DFT results

Pd2Ni2SiGe3 in Pm, +3% biaxial strain in the (001) plane; DFT (PBEsol); maximum first-shell Ge–neighbour separation r_max: 2.939 angstrom; strain component in the direction normal to (001): -3.467 %